Simulation summary

[DFT (r2SCAN)] CsF7Sb2 (space group C2/c, #15), (101) facet: surface energy = 0.16 J/m^2
[DFT-PBEsol] Hf6N5 (space group C2/m), (021) surface: surface energy = 2.34 J/m^2
[DFT (r2SCAN)] PbS2Ti (space group R-3m, #166), (0001) facet: surface energy = 0.33 J/m^2
[DFT (r2SCAN)] B2Lu2Na2O10Te (space group P21/c, #14), (010) facet: surface energy = 0.74 J/m^2
[DFT (r2SCAN)] Al10MgO16 (space group R3m, #160), (0001) facet: surface energy = 1.29 J/m^2
[r2SCAN+rVV10] In7Te (space group Fm-3m, #225), (331) facet: surface energy = 0.39 J/m^2
[DFT (r2SCAN)] AgAl2CuS4 (space group I-4, #82), (132) facet: surface energy = 0.68 J/m^2
[DFT (r2SCAN)] CuPt-ordered Ga0.5Al0.5As, (01-18) facet: surface energy = 0.79 J/m^2
[DFT (r2SCAN)] NiAs-type titanium monoantimonide, (20-23) facet: surface energy = 1.07 J/m^2
[DFT (r2SCAN)] HfS4Sc2 (space group Cmmm, #65), (201) facet: surface energy = 0.57 J/m^2
[DFT (r2SCAN)] ErMn2Si2 (space group I4/mmm, #139), (112) facet: surface energy = 1.82 J/m^2
[DFT (r2SCAN)] GeSe2Y3 (space group Immm, #71), (010) facet: surface energy = 0.71 J/m^2